Calculated properties

## bare α-Al2O3 (0001) substrate, surface Al atom (bonded to 5 O; 1.5 Å below the adsorbate-free surface's top heavy atom; one of 2 alike) beside reacted SiHCl3 (split into Cl2HSi (on Al and O) and Cl (on Al)), adsorbed at an areal density of 0.73/nm²
HSE06 ΔSCF on r²SCAN+rVV10 geometries results
remark: its lab check passed, but had no case like this; its calibration, in a metal, may not carry over; other products may be lower
core-level Al 2p3/2 binding energy (from the vacuum level of the adsorbate-free surface, calibrated to one measured line): 78.79 eV